{"compound": "monoclinic ZrO₂", "space_group": "#14", "system": "Oᵢ–Hᵢ center, charge 0, spin 1/2, about C1 symmetry, nucleus: Zr with 8 O at 2.06 to 2.36 Å, 4.26 Å from the atom with the most spin", "method": "r2SCAN on HSE06 geometries", "remark": "this charge is never the stable one; the isotropic part is numerically unsure by about 3 MHz; the isotropic part lacks core polarization; in a test radical the isotropic part was over 25% off the all-electron value", "a_iso(⁹¹Zr) [MHz]": -5.15}